First-principles data

[DFT (r2SCAN)] calcium peroxide (space group Immm), under biaxial strain of -1.5% in the (100) plane: longest distance from O to its first shell of neighbours = 1.503 Å, strain normal to the (100) plane = 1.370 %
[r2SCAN+D3(BJ)] orthorhombic copper germanate, uniaxial strain ε = -1.5% along [010] (remark: not the ground state): longest distance from O to its first shell of neighbours = 1.924 Å, mean transverse strain = 0.515 %